{"compound": "Cu1 In1 O6 Si2", "space_group": "R32, no. 155", "method": "DFT (r2SCAN)", "density of states within about 0.4 eV of the Fermi level [states/eV per atom]": 0.526, "highest zone-centre vibration of the computed cell [cm⁻¹]": 839.2}
{"compound": "wolframite-type scandium tantalate", "system": "+0.75% biaxial strain in the (010) plane", "method": "DFT (LDA)", "theoretical band gap [eV]": 3.96}